{"formula": "(11-20)-oriented rhombohedral Bi₂BaLi₄ surface", "sg": "R-3m", "case": "12.1 Å film", "xc": "DFT-LDA", "remark": "doubtful: it includes the strain energy of another functional's geometry", "surface energy per unit area [J/m^2]": 0.72}
{"formula": "(101)-oriented tetragonal Rh₂CsAs₂ surface", "sg": "I4/mmm", "case": "11.5 Å film", "xc": "DFT-LDA", "remark": "doubtful: it includes the strain energy of another functional's geometry", "surface energy per unit area [J/m^2]": 1.03}
{"formula": "(100)-oriented orthorhombic Cd₄PbTe₅ surface", "sg": "Imm2", "case": "4.6 Å film", "xc": "r²SCAN", "surface energy per unit area [J/m^2]": 0.21}
{"formula": "(10-10)-oriented hexagonal Ti₆GeSi₂ surface", "sg": "P-62m", "case": "11.9 Å film", "xc": "GGA-PBEsol", "surface energy per unit area [J/m^2]": 2.57}
{"formula": "(10-10)-oriented trigonal IrRu₂Sc₃ surface", "sg": "P-3m1", "case": "7.8 Å film", "xc": "vdW-DF", "remark": "doubtful: it includes the strain energy of another functional's geometry", "surface energy per unit area [J/m^2]": 2.14}
{"formula": "(11-20)-oriented trigonal NiCo₂PdGe₂ surface", "sg": "P3m1", "case": "4.0 Å film", "xc": "optB86b-vdW", "remark": "doubtful: it includes the strain energy of another functional's geometry", "surface energy per unit area [J/m^2]": 1.67}
{"formula": "(10-10)-oriented hexagonal RuMgAs surface", "sg": "P-62m", "case": "17.3 Å film", "xc": "HSE12", "remark": "doubtful: it includes the strain energy of another functional's geometry", "surface energy per unit area [J/m^2]": 1.58}
{"formula": "(100)-oriented tetragonal CuPt₂Y surface", "sg": "I4/mmm", "case": "4.1 Å film", "xc": "HSE", "remark": "doubtful: it includes the strain energy of another functional's geometry", "surface energy per unit area [J/m^2]": 1.52}